1. CdHgZn3Te5 (R3m), (11-20) surface, 8.8 Å film: HISS IP 5.9 eV
2. 2H-NbS2, point defect Bi_{S}, on 1 of 16 sublattice sites: rVV10 ΔE_sub 2.0 eV
3. Ag2Pt, film, in (10-11) orientation,, ~11 Å thick ({511} of the parent cubic lattice), outermost Ag replaced by Cu: PBEsol work function Φ 4.9 eV
4. TaCs2BrI5 (I4mm), point defect S_{Br}, on 1 of 4 sublattice sites: PBEsol ΔE_sub 0.1 eV
5. Zr3Hf2SSe9 (Cm): rev-vdW-DF2 (remark: doubtful: the gap is so narrow that the bands may be inverted) directionally averaged hole effective mass (harmonic mean) 0.543 m_e
6. ZrGe2Si3N8 (Imm2), point defect As_{N} (next to 1 Ge and 3 Si), on 1 of 16 sublattice sites: r2SCAN ΔE_sub 3.8 eV
7. VTaHfC2 (R3m), neutral point defect Va_{Hf}, vs. pure elements, 35 atoms/cell: rMS-RPBEl (remark: doubtful: it includes the strain energy of another functional's geometry) E_f 5.1 eV
8. CdAl3Pd12 (Im-3m): mBEEF (remark: doubtful: the cell and its end members may not have kept one structure) mixing energy relative to Pd3Cd and Pd3Al in the Pm-3m structure 7.143 meV/atom
9. Zn2SrGeSi (I4mm), neutral point defect Ge_{Si}, 25-site supercell: optB88-vdW DOS within ~0.4 eV of E_F 0.216 states/eV per atom
10. CuRh4Zr5 (P4/mmm), (110)-oriented surface, 9.3 Å thin film: SG4 DOS within ~0.2 eV of E_F 0.833 states/eV per atom
11. Nb3Si2 (P4/mbm): HSE06 DOS within ~0.4 eV of E_F 0.436 states/eV per atom
12. Hf6GeAs2 (P-62m), (10-10) surface, 18.7 Å film: PET-OMat-S (machine-learned potential) surface energy γ 1.5 J/m2
13. delafossite CuAlO2 (R-3m), Fe substituting for Al, 1 in 16: r²SCAN+rVV10 total magnetic moment per cell 5 Bohr magnetons, highest spin moment of any atom 3.995 Bohr magnetons
14. ordered Hg0.4Zn0.6S (Imm2), (100)-oriented surface, 3.9 Å thin film: PBEsol calculated direct gap E_g,dir 1.997 eV
15. ordered InP0.2As0.8 (I4/mmm), (100)-oriented surface, 4.0 Å thin film: WC DOS within ~0.2 eV of E_F 0.314 states/eV per atom
16. AlGa6As6Sb (R3m), neutral point defect Sb_{i}, 42-site supercell: PBEsol largest host-atom relaxation distance 2.225 Å
17. ordered Al0.5Ga1.5Te5 (Cm): r²SCAN+rVV10 mixing energy relative to Ga2Te5 and Al2Te5 in the Cmc21 structure 1.139 meV/atom
18. Bi2AuSr, film, in (100) orientation,, thickness: approx. 7 Å, indexing: ordered cell, substitution: Ba for outermost Sr: PBEsol work function Φ 3.2 eV
19. YBa2S3, film, in (10-10) orientation,, thickness: approx. 14 Å, indexing: ordered cell, substitution: Ca for outermost Ba: HSE06 calculated band gap 0.0 eV
20. fluorite-type Al2Pt, point defect Pd_{Al}, on 1 of 16 sublattice sites: MACE-MPA-0 (machine-learned potential) ΔE_sub 1.2 eV
21. RhPt2Al4 (R-3m): PBEsol bulk modulus 175 GPa
22. Cd2Pb3S5 (C2/m), point defect Sb_{Pb} (site 1 of 2), on 1 of 9 sublattice sites: PBEsol cell parameter a 6.970 Å, cell parameter along the b axis 4.021 Å, c 16.67 Å, mean distance between the dopant and its 6 nearest neighbours 2.773 Å, relative change in volume per atom -0.284 %
23. NiRhMg4 (P4/mmm), (110)-oriented surface, 6.6 Å thin film: TM (remark: doubtful: it includes the strain energy of another functional's geometry) surface energy γ 1.5 J/m2
24. BiSr2SbO2Te3 (Cm): r2SCAN mixing energy relative to Sr2Bi2O2Te3 and Sr2Sb2O2Te3 in the C2/m structure -0.373 meV/atom